First-principles data

gas-phase dissociation P(OMe)3 → P(OMe)2 + OCH3 by CCSD(T)//ωB97X-D3(BJ) (remark: not checked against measurements) => bond dissociation energy at 0 K 4.03 eV
gas-phase MoO2Cl fragmenting into MoO2 and atomic chlorine by B2GP-PLYP-D3(BJ)//ωB97X-D3(BJ) (remark: not checked against measurements) => bond dissociation energy at 0 K 4.63 eV
the gas-phase dissociation Ta(vinyl)F4 → TaF4 + C2H3 by ωB97M-V//ωB97X-D3(BJ) (remark: not checked against measurements) => bond dissociation energy at 0 K 3.38 eV
gas-phase dissociation VEtCl3 → VCl3 + C2H5 by r2SCAN-D4//ωB97X-D3(BJ) (remark: not checked against measurements) => bond dissociation energy at 0 K 1.83 eV
gas-phase RuClBr2 fragmenting into RuBr2 and atomic chlorine by B2GP-PLYP-D3(BJ)//ωB97X-D3(BJ) (remark: not checked against measurements) => bond dissociation energy at 0 K 2.57 eV
gas-phase dissociation BH3(py) → BH2(py) + H, py: pyridine by PBE0-D3(BJ)//ωB97X-D3(BJ) (remark: not checked against measurements) => bond dissociation energy at 0 K 2.84 eV
gas-phase dissociation AlH2(SMe) → AlH2 + SMe by r2SCAN-D4//ωB97X-D3(BJ) (remark: not checked against measurements) => bond dissociation energy at 0 K 3.73 eV
dissociation of gaseous SnF4(AsH3) into SnF4 and AsH3 by PBE0-D3(BJ)//ωB97X-D3(BJ) (remark: not checked against measurements) => bond dissociation energy at 0 K 0.48 eV
the gas-phase dissociation IrH2Cl → IrHCl + H by CCSD(T)//ωB97X-D3(BJ) (remark: not checked against measurements) => bond dissociation energy at 0 K 3.16 eV
the gas-phase dissociation ZrF3Cl → ZrF3 + Cl by PBE0-D3(BJ)//ωB97X-D3(BJ) (remark: not checked against measurements) => bond dissociation energy at 0 K 5.04 eV
gas-phase dissociation Sb(NMe2) → Sb + NMe2 by CCSD(T)//ωB97X-D3(BJ) (remark: not checked against measurements; a ground state's spin is unsure) => bond dissociation energy at 0 K 1.80 eV
gas-phase dissociation SnMe3Et → SnMe2Et + CH3 by r2SCAN-D4//ωB97X-D3(BJ) (remark: not checked against measurements) => bond dissociation energy at 0 K 2.68 eV
the gas-phase dissociation AlMe2(GeH3) → AlMe(GeH3) + CH3 by r2SCAN-D4//ωB97X-D3(BJ) (remark: not checked against measurements) => bond dissociation energy at 0 K 3.18 eV
gas-phase dissociation c-C4H6F2 → C4H6F (SMILES F[C]1CCC1) + F, parent molecule: 1,1-difluorocyclobutane by B2GP-PLYP-D3(BJ)//ωB97X-D3(BJ) (remark: not checked against measurements) => bond dissociation energy at 0 K 5.14 eV
gas-phase dissociation Mo(CO)5(CNMe) → Mo(CO)4(CNMe) + CO, CNMe: methyl isocyanide by B2GP-PLYP-D3(BJ)//ωB97X-D3(BJ) (remark: not checked against measurements) => bond dissociation energy at 0 K 1.75 eV
the gas-phase dissociation AcOEt → CH3CH2OCO + CH3, parent molecule: ethyl acetate by r2SCAN-D4//ωB97X-D3(BJ) (remark: not checked against measurements) => bond dissociation energy at 0 K 3.69 eV
the gas-phase dissociation AlH(OMe) → AlH + OCH3 by r2SCAN-D4//ωB97X-D3(BJ) (remark: not checked against measurements) => bond dissociation energy at 0 K 3.56 eV
dissociation of gaseous BH(PH3) into BH and PH3 by B2GP-PLYP-D3(BJ)//ωB97X-D3(BJ) (remark: not checked against measurements) => bond dissociation energy at 0 K 0.92 eV
the gas-phase dissociation GeHCl → GeH + Cl by r2SCAN-D4//ωB97X-D3(BJ) (remark: not checked against measurements) => bond dissociation energy at 0 K 4.07 eV
the gas-phase dissociation WHCl5 → WCl5 + H by PBE0-D3(BJ)//ωB97X-D3(BJ) (remark: not checked against measurements) => bond dissociation energy at 0 K 1.30 eV
gas-phase SiCl(NH3) fragmenting into Si(NH3) and atomic chlorine by r2SCAN-D4//ωB97X-D3(BJ) (remark: not checked against measurements) => bond dissociation energy at 0 K 4.31 eV
gas-phase dissociation HfMe(OMe) → HfMe + OCH3 by B2GP-PLYP-D3(BJ)//ωB97X-D3(BJ) (remark: not checked against measurements) => bond dissociation energy at 0 K 5.29 eV
gas-phase dissociation InBr3(PMe3) → InBr3 + PMe3 by PBE0-D3(BJ)//ωB97X-D3(BJ) (remark: not checked against measurements) => bond dissociation energy at 0 K 1.54 eV
gas-phase C3H6 fragmenting into CH3CHCH and atomic hydrogen, parent molecule: propene by B2GP-PLYP-D3(BJ)//ωB97X-D3(BJ) (remark: not checked against measurements) => bond dissociation energy at 0 K 4.68 eV
dissociation of gaseous HfCl3(O2CH) into HfCl3 and O2CH by PBE0-D3(BJ)//ωB97X-D3(BJ) (remark: not checked against measurements) => bond dissociation energy at 0 K 5.41 eV
dissociation of gaseous MgBr(OH) into MgBr and OH by B2GP-PLYP-D3(BJ)//ωB97X-D3(BJ) (remark: not checked against measurements) => bond dissociation energy at 0 K 4.56 eV
the gas-phase dissociation TiMe2 → TiMe + CH3 by B2GP-PLYP-D3(BJ)//ωB97X-D3(BJ) (remark: not checked against measurements) => bond dissociation energy at 0 K 2.66 eV
gas-phase WO2Br fragmenting into WOBr and atomic oxygen by ωB97M-V//ωB97X-D3(BJ) (remark: not checked against measurements) => bond dissociation energy at 0 K 6.98 eV
gas-phase dissociation Ir(C5Me5)(CO) → Ir(C5Me5) + CO by B2GP-PLYP-D3(BJ)//ωB97X-D3(BJ) (remark: not checked against measurements; a ground state's spin is unsure) => bond dissociation energy at 0 K 3.08 eV
the gas-phase dissociation Ag(C2H4) → Ag + C2H4 by PBE0-D3(BJ)//ωB97X-D3(BJ) (remark: not checked against measurements) => bond dissociation energy at 0 K 0.10 eV
the gas-phase dissociation AlCl2(OH) → AlCl2 + OH by PBE0-D3(BJ)//ωB97X-D3(BJ) (remark: not checked against measurements) => bond dissociation energy at 0 K 5.17 eV
the gas-phase dissociation Al(SH) → Al + SH by B2GP-PLYP-D3(BJ)//ωB97X-D3(BJ) (remark: not checked against measurements) => bond dissociation energy at 0 K 3.86 eV